Within r2SCAN with HSE06 band edges, a Zr_La center in Li5La5Si4N12 [No. 117] (site 2d at 0 0.5 0.5) (remark: further charges may be stable) is found to have a zero-phonon line energy E_ZPL for capture of a hole by the defect with charge 0 of 3.20 eV, a Franck–Condon relaxation energy on hole trapping by the 0 charge state of 1.25 eV, a mean energy of the phonons coupled to hole capture by a centre of charge 0 of 41 meV, a lower bound on the HR factor for hole capture at charge 0 of 30.4, a classical energy barrier for hole capture by multiphonon emission at charge 0 of 0.76 eV and a free-to-bound emission peak (radiative hole capture, initial q = 0) of 1.95 eV.

Within r2SCAN with HSE06 band edges, a Va_Ga center in CdGaAsS [No. 160] is found to have a zero-phonon line energy E_ZPL for capture of a hole by the defect with charge +2 of 0.80 eV, a Franck–Condon relaxation energy on hole trapping by the +2 charge state of 0.71 eV, a mean energy of the phonons coupled to hole capture by a centre of charge +2 of 17 meV, a lower bound on the HR factor for hole capture at charge +2 of 42.7 and a classical energy barrier for hole capture by multiphonon emission at charge +2 of 0.00 eV.

Within r2SCAN with HSE06 band edges, a S_P center in Ag3P11 [No. 8] (site 2a at 0.81 0 0.04) is found to have a zero-phonon line energy E_ZPL for capture of a hole by the defect with charge 0 of 0.94 eV, a Franck–Condon relaxation energy on hole trapping by the 0 charge state of 0.54 eV, a mean energy of the phonons coupled to hole capture by a centre of charge 0 of 22 meV, a lower bound on the HR factor for hole capture at charge 0 of 25.2 and a classical energy barrier for hole capture by multiphonon emission at charge 0 of 0.07 eV.

A Eu_Ba center in palmierite-type Ba3(PO4)2 (site 3a at 0 0 0) was studied in r2SCAN with HSE06 band edges, where its no-phonon line energy for electron trapping by the defect in charge state +1 equals 4.49 eV, its Franck–Condon shift for electron capture at charge +1 equals 1.04 eV, its mean phonon energy ħω for electron capture at q = +1 equals 59 meV, its lower limit on the Huang–Rhys factor for electron capture by a center of charge +1 equals 17.4, its classical nonradiative multiphonon (NMP) barrier for electron capture in charge state +1 equals 2.87 eV and its emission maximum assuming radiative electron capture by a center of charge +1 equals 3.45 eV.